## Nb7Ti2 (C2/m, monoclinic), at 2 GPa
r2SCAN results
mean density of states in a window of roughly ±0.2 eV centred on EF: 1.444 states/eV per atom
Hill-averaged shear modulus GH: 32.80 GPa
Young's modulus (Voigt–Reuss–Hill average): 92.28 GPa
ν_VRH: 0.407
longitudinal acoustic velocity (polycrystalline average): 5.165 km s⁻¹
transverse elastic wave velocity in the polycrystal: 2.047 km s⁻¹

## ordered La2Hf0.5Zr0.5O5 (Amm2, orthorhombic)
rMS-RPBEl results
strong-absorption onset (α = 10 μm⁻¹): 5.184 eV
589 nm reflectivity: 11.75 %
real part of the complex refractive index at 589 nm: 2.043
589 nm extinction coefficient: 0.000
real part of the complex refractive index at 193 nm: 2.380
193 nm extinction coefficient: 1.090

## Cu2SiSTe2 (I4mm)
PBEsol results
remark: doubtful
mean density of states in a window of roughly ±0.2 eV centred on EF: 0.338 states/eV per atom

## TiVIr6 (P-6m2), at 5 GPa
r2SCAN results
lattice constant a: 5.418 Å
lattice parameter c: 4.353 Å
crystallographic density Dx: 18.79 g/cm3
average nearest-neighbour interatomic distance: 2.678 Å
shortest V nearest-neighbour distance: 2.675 Å
longest V bond length in the first coordination shell: 2.709 Å